When the neutral point defect V_Se (site 5 of 6) in Ga₇InTe₂Se₆ (space group P1) (32 atoms/cell) is calculated with GW (G₀W₀@r²SCAN), the calculated widest DOS gap near the Fermi level E_F is 1.089 eV and the calculated energy gap between occupied and unoccupied states is 1.089 eV. When the neutral point defect V_Sc (next to 6 Cu, 2 Mg and 6 Sc) in Cu₅Sc₆Mg (space group Cmmm) (36-atom supercell, elemental reference states) is calculated with r²SCAN+D3(BJ), the defect formation energy is 0.81 eV. When the point defect O_N (site 2 of 4) in Al₂Ga₃InN₆ (space group Pmm2) (sublattice concentration 1/12) is calculated with r2SCAN, the substitution energy is -1.26 eV. When CrAs2 (space group C2/m) is calculated with PBEsol+DMFT, the largest local d moment surviving at long times in the paramagnet is 0.382 Bohr magnetons, the largest instantaneous d-shell moment m_inst is 1.994 Bohr magnetons and the quasiparticle mass enhancement is 1.359. When the (110) Ir₄TiSc₃ surface (space group P4/mmm) (4.4 Å thick layer) is calculated with PBEsol, the surface energy σ is 1.91 J/m2. We ran r2SCAN on a neutral Y vacancy in Y4PdGa12 (space group Im-3m) (34-atom cell, from the pure elements) (remark: doubtful) and found that its defect formation energy is 3.47 eV. When Sc2FePt (space group Fm-3m) is calculated with HSE06, the density of states within about 0.4 eV of the Fermi energy is 0.259 states/eV per atom. When InNiY (space group P6̄2m) is calculated with optPBE-vdW (remark: doubtful: it includes the strain energy of another functional's geometry), the enthalpy of formation is -0.53 eV/atom. When the point defect Hf_La in AlPd₄La (space group Cmmm) (sublattice concentration 1/6) is calculated with BEEF-vdW (remark: doubtful: it includes the strain energy of another functional's geometry), the substitution energy is 2.13 eV. When Mo₁₀NbTi₃Ta₂ (space group Amm2) is calculated with r2SCAN, the average volume per atom is 16.0 Å³/atom. When PbZr₂Ba₃O₉ (space group P3̄m1) is calculated with r2SCAN, the enthalpy of formation is -3.09 eV/atom. We ran HSE06 on an atomically thin sheet of Pt₃HfSe₈ and found that its valence band maximum below the vacuum level is 5.69 eV. We ran HSE06+D3(BJ) on an atomically thin sheet of Ga₂InTe₃ (space group Cm) (N = 2 layers) and found that its calculated direct band gap is 1.939 eV and its directional harmonic mean hole mass ⟨1/m_h*⟩⁻¹ is 0.663 m₀. When V₅Ba₂O₉ (space group P4/mmm) is calculated with r2SCAN, the lattice parameter a is 3.922 Å and the length of lattice vector c is 11.72 Å. When a (101) surface slab of Au₄YLa (film thickness ~10 Å) is calculated with r2SCAN (remark: doubtful), the density of states within about 0.2 eV of the Fermi energy is 0.493 states/eV per atom. When the point defect Ta_Nb (site 1 of 2) in Mo₄WNb₂ (space group R3m) (sublattice concentration 1/8) is calculated with r²SCAN+SOC, the substitution energy is -0.14 eV. When the (101̄1) Pd₃S₂ surface (space group R32) (17.5 Å thick layer) is calculated with HSE06, the density of states within about 0.2 eV of the Fermi energy is 0.329 states/eV per atom. We ran MACE-MPA-0 (machine-learned potential) on Mn₆Ge₂P (space group P6̄2m) and found that its K_0 is 124 GPa. We ran HISS on A-type samaria and found that its net spin moment is 2.00 μ_B/atom. We ran PBEsol on the (112̄0) GaHgSbTe surface (space group R3m) (8.9 Å thick layer) and found that its electron affinity is 4.07 eV. When the (010) surface of Ni6GaAl5 (space group Cmmm) (12.2 Å film) is calculated with r2SCAN, the density of states within about 0.2 eV of the Fermi energy is 0.441 states/eV per atom. When Fe₄As₄Sb₃P (space group Cm) is calculated with PET-OMat-S (machine-learned potential), the K_0 is 115 GPa. When the (001) surface of RhPt2 (space group I41/amd) (11.6 Å film) is calculated with TM, the density of states within about 0.2 eV of the Fermi energy is 1.958 states/eV per atom. When As substituting for Sb in SrRu4Sb12 (space group Im-3) (1 in 24) is calculated with r2SCAN, the substitution energy is 0.03 eV.